compound; case; method; remark; F-F interatomic distance at the saddle point, a bond the reaction breaks [angstrom]; ν_imag of the transition state (lower bound) [1/cm]
Si0.5Ge0.5(100)-2×1 capped with one F per dimer atom; "etch step F2(g) → F (on a further Ge) + F (on a further Si), with the surface's Ge-Si parted (the first reaction of F2 near the Si-Ge back bond of (*Ge)SiF3; once the site has reacted with 2 F2), near the site: one Ge atom starts bonded to Si at 2.36, Ge at 2.43, Ge at 2.44, Ge at 2.45 Å, 1.22 nm² cell"; r2SCAN+rVV10; "one random arrangement of the alloy; the saddle may be that of another motion"; 1.40; 48